| crystal | space group | case | functional | remark | maximum zone-center phonon frequency (no LO-TO splitting) [1/cm] |
|---|---|---|---|---|---|
| Li2MgGeTe4 | I-4 | +2% (001) biaxial strain, out-of-plane dimension fixed | r²SCAN | without LO-TO splitting | 303 |
| Mg2ZnPb3Se3Te3 | Cm | in the Mg2ZnCd3Se3Te3 lattice | HSE | without LO-TO splitting | 179 |
| BiSbSTe2 | Cm | - | rVV10 | without LO-TO splitting | 200 |
| Mg2Cd2HgTe5 | R3m | at 4.5 GPa | HSE | without LO-TO splitting | 303 |
| In4AlN5 | R3m | under uniaxial strain of -4.5% in the [1-100] direction | PET-OMat-S (machine-learned potential) | without LO-TO splitting | 727 |
| TaSiCSn | R3m | - | PET-OMat-S (machine-learned potential) | without LO-TO splitting | 848 |
| CaAgCuSi2 | I-4m2 | external pressure of 1.5 GPa | GGA-PBEsol | without LO-TO splitting | 451 |
| Sr2CdO3 | Immm | - | MACE-MPA-0 (machine-learned potential) | without LO-TO splitting | 379 |
| Sr6AlFeO2 | Fm-3m | under uniaxial strain of -1% in the [111] direction | r²SCAN | doubtful; without LO-TO splitting | 296 |
| Al3NPSb | P3m1 | - | PET-MAD-S 1.6 (machine-learned potential) | without LO-TO splitting | 683 |
| Cu2Pb3Se2Te3 | R3m | - | r²SCAN | without LO-TO splitting | 142 |
| MnAuNi | I4mm | - | PET-OMat-S (machine-learned potential) | not the ground state; without LO-TO splitting | 215 |